First-principles data

crystal	system	method	remark	desorption energy of the etch product [eV]
a-AlF3	reaction Al(py)2* + 3 F* → Al vacancy + AlF3(py)2(g) (py = pyridine) at a top Al atom (originally bonded to 5 F), 1.39 nm² supercell	ωB97M-V//r2SCAN+rVV10	not checked against measurements; a state may be metastable; one site of one small amorphous model	4.40
fluorinated monoclinic HfO2(-111) surface at a F coverage of 18.3 nm⁻²	reaction Hf(OCH3)* + 3 F* → Hf vacancy + HfF3(OCH3)(g) at a top Hf atom (originally bonded to 6 F; already out on the surface, 6.3 Å from its lattice site), reconstructed surface, 1.31 nm² cell	r2SCAN+rVV10	not checked against measurements; includes a rearrangement of the surface; the surface has many rebuilt forms, and lower ones may exist; the surface is metastable, as it has a lower form	2.95